Task: estimate the DFT-LDA result for Sb4TeSe5 (Cm) (remark: doubtful: it includes the strain energy of another functional's geometry).
Answer: enthalpy of mixing ΔH_mix from the R-3m end members Sb2Te3 and Sb2Se3 -3.279 meV atom⁻¹

Q: What does r2SCANh give for Sb2TeSe2 (C2/m) (remark: doubtful: it includes the strain energy of another functional's geometry)?
A: The enthalpy of mixing ΔH_mix from the R-3m end members Sb2Te3 and Sb2Se3 is -5.158 meV atom⁻¹.